Simulation summary

1. hydrogenated amorphous silicon carbonitride (SiCN:H) with 21% H (modelled as Si46N32C26H28), one CO molecule: PBE0-D3(BJ) on r²SCAN+rVV10 geometries (remark: not checked against measurements; the glass is a bond-switching model; for the intact gas, which may also react with the glass; may be too low, as a cell with no path isn't counted; in some cells the gas reacts beyond the saddle, or counted from a lower form of the glass) barrier to diffusion (highest point of the easiest path through the glass, relative to the lowest site, median over 3 cells) 1.58 eV
2. Al2SiO5 with an amorphous structure, one H2 molecule, bottleneck geometry for a single cell: centre to nearest atom of the empty glass 1.75 Å, ring composition 5 Al, 1 Si and 6 O, shortest guest–glass separation H···O 1.90 Å: r²SCAN+rVV10 (remark: not checked against measurements; a learned potential made the glass; counted from a lower form of the glass) barrier to diffusion (highest point of the easiest path through the glass, relative to the lowest site) 1.29 eV